trigonal Ga1 In1 Sb2 (P3m1, trigonal), (11$\bar{2}$0) slab, 9.1 Å film by PBEsol+D3 → electron affinity (EA) 3.71 eV